First-principles data

crystal & space group & case & method & remark & magnetization M [μ_B/atom] \\
\hline
copper niobate (CuNb2O6) & P-1 & (100) slab, 14.6 Å thick film & HLE16 & not the ground state & 0.11 \\
NpAsTe & P4/nmm & (100) surface, 8.1 Å film & PBEsol & - & 1.25 \\
RhCo4 & R-3m & - & LDA & - & 1.31 \\
Ba2HoTaO6 & Fm-3m & (110) surface, 5.9 Å film & PBEsol & - & 0.40 \\
VSnSe4 & C2/m & - & rVV10 & - & 0.18 \\
CrTaC2 & P4/mmm & (110) surface, 8.6 Å film & PBEsol & doubtful & 0.39 \\
DyFe4Si2 & P42/mnm & - & HSE06 & - & 2.17 \\
caesium hexachloroosmate (Cs2OsCl6) & Fm-3m & - & PBEsol+SOC & - & 0.16 \\
SmSeO3Cl(010) surface & Pnma & 3.6 Å thick film & HSE06 & - & 0.83 \\
CrFe2Pd8(001) surface & C2/m & 11.6 Å thick film & HSE06 & not the ground state & 1.15 \\
TiV2Mn & Immm & (100) surface, 4.4 Å film & PBEsol+SOC & doubtful & 0.50 \\
CoInAgCu2 & Cmcm & - & WC & - & 0.33 \\
Rh7Co2 & P-31m & (10-10) surface, 7.9 Å film & r²SCAN & not the ground state & 0.90 \\
CoNi2Zn & R-3m & (11-20) surface, 5.0 Å film & PBEsol & - & 0.71 \\
CoIn2(100) surface & Fddd & 5.2 Å thick film & HSE06 & - & 0.55 \\
BaCaCo2O5 & P4/mmm & - & PBEsol & - & 0.38 \\